Calculated properties

| formula | space group | functional | EFG tensor eigenvalue V$_{zz}$ for La [×10²¹ V/m²] | La quadrupolar asymmetry parameter η$_{Q}$ | La NQCC (absolute value) [MHz] | highest pure quadrupole resonance frequency of lanthanum [MHz] | EFG tensor eigenvalue V$_{zz}$ for Sc [×10²¹ V/m²] | Sc quadrupolar asymmetry parameter η$_{Q}$ |
|---|---|---|---|---|---|---|---|---|
| La$_{2}$ScSb$_{2}$ | P4/mbm, #127 | r2SCAN+rVV10 | -5.28 | 0.48 | 26.3 | 5.50 | -0.08 | 0.00 |